S substituting for N at the 180° domain wall on (11-20) in wurtzite AlN, armchair IDB, q = +1, 107 Å² of boundary per defect by r2SCAN+rVV10 (remark: not checked against measurements; uncorrected for its images' field, which can attract the wall) -> defect–wall interaction energy, with attraction counted as positive 0.041 eV, magnitude of the energy change of the defect from one domain to the other 0.000 eV
Y_Zr–V_O pair at the 180° domain wall lying in the (010) plane of the polar o-phase (Pca2₁) of ZrO2, same sign of tetragonal distortion in both domains, no polar-layer offset, defect of charge +1 at fractional coordinates (0, 0, 0) and (-0.25, -0.25, -0.25) of the paraelectric parent, 3-coordinated oxygen site, wall area 54 Å² per defect by PBEsol on r2SCAN+rVV10 geometries (remark: not checked against measurements; the defect's form is only metastable; the wall slides freely from some places; uncorrected for its images' field, which can attract the wall) -> defect–wall interaction energy, with attraction counted as positive 1.122 eV
O vacancy at the 180° domain wall on (010) in polar orthorhombic (Pca2₁) HfO2, tetragonal mode in phase across the wall, in-register polar layers, +2 charge state, defect position (0.25, 0.75, 0.25) in nonpolar parent cell units, O site of coordination number 3, one defect every 106 Å² of wall by LDA on r2SCAN+rVV10 geometries (remark: not checked against measurements; a lower form on the path isn't counted; uncorrected for its images' field, which can attract the wall) -> defect–wall interaction energy, with attraction counted as positive 0.380 eV
nitrogen substituted on the oxygen site at the 180° domain wall on (100) in ferroelectric Pca2_1 Hf0.5Zr0.5O2, tetragonal pattern preserved, polar layers aligned, layered cation ordering along c, charge state -1, defect at (0.25, 0.75, 0.25) in the nonpolar parent cell, 3-fold coordinated O site, one defect per 51 Å² of wall area by HSE06 on r2SCAN+rVV10 geometries (remark: not checked against measurements; the fixed cell favours places midway through a step; uncorrected for its images' field, which can attract the wall) -> defect–wall interaction energy, with attraction counted as positive -0.035 eV
strontium substituted on the hafnium site at the 180° domain wall on (100) in ferroelectric Pca2_1 HfO2, with the tetragonal pattern reversed and the polar layers in register, charge -2, defect at (0, 0, 0) of the non-polar parent's cell, one defect per 51 Å² of wall by HSE06 on r2SCAN+rVV10 geometries (remark: not checked against measurements; uncorrected for its images' field, which can attract the wall) -> defect–wall interaction energy, with attraction counted as positive 0.341 eV, magnitude of the energy change of the defect from one domain to the other 0.004 eV
lanthanum substituted on the hafnium site at the 180° domain wall on (010) in ferroelectric Pca2_1 Hf0.5Zr0.5O2, Pbca-like wall with tetragonal mode reversed and polar layers in registry, layered cation order along c, q = -1, defect at (0, 0, 0) in the nonpolar parent cell, one defect per 53 Å² of wall by r2SCAN on r2SCAN+rVV10 geometries (remark: not checked against measurements; uncorrected for its images' field, which can attract the wall) -> defect–wall interaction energy, with attraction counted as positive 0.080 eV, magnitude of the energy change of the defect from one domain to the other 0.000 eV
(Sc_Al, V_N) defect pair at the 180° domain wall parallel to (10-10) in hexagonal wurtzite AlN, IDB* inversion domain boundary, zigzag, net defect charge +1e, x, y, z = (0.333, 0.667, 0) and (-0.333, 0.333, 0) in the nonpolar parent phase, one defect in every 93 Å² of boundary by HSE06 on r2SCAN+rVV10 geometries (remark: not checked against measurements; uncorrected for its images' field, which can attract the wall) -> defect–wall interaction energy, with attraction counted as positive 0.311 eV, magnitude of the energy change of the defect from one domain to the other 0.000 eV
tantalum substituted on the hafnium site at the 180° domain wall on (010) in ferroelectric Pca2_1 Hf0.5Zr0.5O2, Pbca-like wall with tetragonal mode reversed and polar layers in registry, layered cation order along c, q = +1, defect at (0, 0, 0) in the nonpolar parent cell, one defect per 53 Å² of wall by r2SCAN+rVV10 (remark: not checked against measurements; uncorrected for its images' field, which can attract the wall) -> defect–wall interaction energy, with attraction counted as positive -0.004 eV, magnitude of the energy change of the defect from one domain to the other 0.000 eV